DFT results

formula; symmetry; functional; result
B2MoNiO6; R-3; r2SCAN+U; "crystal density 4.85 g/cm³; E_hull (compound itself excluded from the hull) -12 meV per atom"
Co4Cr2O9; Pbcn; r2SCAN; "crystal density 6.27 g/cm³; E_hull (compound itself excluded from the hull) 68 meV per atom; cohesive energy of the solid 5.06 eV per atom"